DFT results

| Compound | Symmetry | Case | Functional | Remark | Result |
|---|---|---|---|---|---|
| NiPS | Pca2_1 | neutral point defect V_Ni, 24-atom simulation cell | optB88-vdW | - | near-Fermi-level density of states (DOS, window half-width ≈ 0.4 eV) 0.466 states/eV per atom |
| Ba2Ga4Pd3Sn | C222 | point defect Zn_Ga (site 1 of 3), 1 in every 12 substituted | DFT (PBEsol) | doubtful: a reported test of magnetic order or of stability may not show what is said of it | near-Fermi-level density of states (DOS, window half-width ≈ 0.4 eV) 0.504 states/eV per atom |
| Au2CoLa5 | Pbam | - | MVS | - | near-Fermi-level density of states (DOS, window half-width ≈ 0.4 eV) 1.024 states/eV per atom |
| B4Co9P2Pd | C2/m | widely separated impurity pair | DFT (PBEsol) | - | near-Fermi-level density of states (DOS, window half-width ≈ 0.4 eV) 0.904 states/eV per atom; spin polarization near the Fermi level -17.67 %; net spin magnetization integrated over the cell 5.311 Bohr magnetons; max. atomic spin moment ms 0.555 Bohr magnetons; pair association energy (negative favors association) -0.179 eV |
| Ir4LaMo11 | P1 | widely separated impurity pair | MS1 | doubtful: the cells may differ in a second way, such as a distortion that only some of them made, so their differences needn't come from the stated change | near-Fermi-level density of states (DOS, window half-width ≈ 0.4 eV) 0.957 states/eV per atom |
| AsCu3S4 | P-43m | - | BEEF-vdW | - | near-Fermi-level density of states (DOS, window half-width ≈ 0.4 eV) 0.403 states/eV per atom |
| Pd3S2Sn2 | I2_13 | point defect N_S, 1 in every 8 substituted | AM05 | - | near-Fermi-level density of states (DOS, window half-width ≈ 0.4 eV) 0.346 states/eV per atom |
| AsMnPd5 | P4/mmm | - | r2SCAN+rVV10 | - | near-Fermi-level density of states (DOS, window half-width ≈ 0.4 eV) 0.303 states/eV per atom; spin polarization near the Fermi level 26.36 %; max. atomic spin moment ms 4.322 Bohr magnetons |
| FeSiY | P4/nmm | - | vdW-DF3-opt1 | - | near-Fermi-level density of states (DOS, window half-width ≈ 0.4 eV) 0.933 states/eV per atom |
| CN3Nb2Ti2 | P4/mmm | - | r2SCAN meta-GGA | - | near-Fermi-level density of states (DOS, window half-width ≈ 0.4 eV) 0.430 states/eV per atom |
| Fe3Sc | R-3m | point defect Al_Fe (site 2 of 3), 11.1% Al doping | HSE06 hybrid DFT | - | near-Fermi-level density of states (DOS, window half-width ≈ 0.4 eV) 0.556 states/eV per atom; spin polarization near the Fermi level -40.24 %; net spin magnetization integrated over the cell 18.2 Bohr magnetons; max. atomic spin moment ms 3.123 Bohr magnetons |
| C4HfMoZr2 | P2/m | - | rMS-RPBEl | - | near-Fermi-level density of states (DOS, window half-width ≈ 0.4 eV) 0.343 states/eV per atom |
| ZrZn3 | P63/mmc | - | DFT (PBEsol) | - | near-Fermi-level density of states (DOS, window half-width ≈ 0.4 eV) 0.392 states/eV per atom |
| PtPdAuBi | F-43m | neutral Bi vacancy, 32-atom cell | TM | doubtful | near-Fermi-level density of states (DOS, window half-width ≈ 0.4 eV) 0.469 states/eV per atom |
| ordered Ir4Mg2.5Cd0.5Si | Amm2 | - | r2SCAN-L | - | near-Fermi-level density of states (DOS, window half-width ≈ 0.4 eV) 0.359 states/eV per atom |
| Co2Fe4Ni9Pt | Pmmm | - | HSEsol | - | near-Fermi-level density of states (DOS, window half-width ≈ 0.4 eV) 0.210 states/eV per atom; spin polarization near the Fermi level -10.97 %; max. atomic spin moment ms 3.479 Bohr magnetons |
| BaBiCu | P-6m2 | point defect Cd_Cu, 1 in every 8 substituted | vdW-DF2 | - | near-Fermi-level density of states (DOS, window half-width ≈ 0.4 eV) 0.365 states/eV per atom |
| ordered GaP0.5As0.5 | P4/mmm | - | DFT-LDA | - | near-Fermi-level density of states (DOS, window half-width ≈ 0.4 eV) 0.485 states/eV per atom |
| NbS8Sn2V | P2/m | point defect Cl_S (site 2 of 4), 1 in every 16 substituted | HSE06+D3(BJ) | - | near-Fermi-level density of states (DOS, window half-width ≈ 0.4 eV) 0.006 states/eV per atom; net spin magnetization integrated over the cell 5 Bohr magnetons; max. atomic spin moment ms 1.789 Bohr magnetons |
| CaZn11 | I4_1/amd | point defect Hg_Zn (site 3 of 3), 1 in every 22 substituted | BEEF-vdW | - | near-Fermi-level density of states (DOS, window half-width ≈ 0.4 eV) 0.206 states/eV per atom |
| PtSi2Y | P2_1/m | - | r2SCAN meta-GGA | - | near-Fermi-level density of states (DOS, window half-width ≈ 0.4 eV) 0.305 states/eV per atom |
| Co2HfSi2 | I4/mmm | point defect Ga_Si, 1 in every 10 substituted | HSE06 hybrid DFT | - | near-Fermi-level density of states (DOS, window half-width ≈ 0.4 eV) 0.287 states/eV per atom |
| GdSnO | P4/nmm | N substituting for O, 1 in 8 | DFT (PBEsol) | - | near-Fermi-level density of states (DOS, window half-width ≈ 0.4 eV) 0.289 states/eV per atom; spin polarization near the Fermi level 3.40 %; net spin magnetization integrated over the cell 55.73 Bohr magnetons; max. atomic spin moment ms 6.824 Bohr magnetons |
| rutile vanadium dioxide | - | point defect Ge_O, 1 in every 16 substituted | r2SCAN meta-GGA | - | near-Fermi-level density of states (DOS, window half-width ≈ 0.4 eV) 0.302 states/eV per atom; spin polarization near the Fermi level 99.96 %; net spin magnetization integrated over the cell 12 Bohr magnetons; max. atomic spin moment ms 1.427 Bohr magnetons |